When ScHf2N3 (space group P-3m1) is calculated with r2SCAN, the modulus of rigidity is 183 GPa and the Young's modulus (Y) is 444 GPa.
We ran r2SCAN on Cu3SbSe4 (space group No. 121) and found that its modulus of rigidity is 24 GPa and its Young's modulus (Y) is 63 GPa. Experiment gives it a shear modulus of 19 GPa (298 K) and a Young's modulus of 53 GPa (298 K).